Formula & Space group & System & Functional & μ(Mn) [Bohr magnetons] \\
\hline
Cu & Fm-3m & solute Mn on the (111) surface, unreconstructed, with the A step (close-packed, with a square microfacet), on the vicinal (557) surface with terraces 12.4 Å wide, one Mn per 7.6 Å of step, with Mn in place of a top-layer Cu atom at the step's foot & RPBE on rescaled PBEsol geometries & 3.9 \\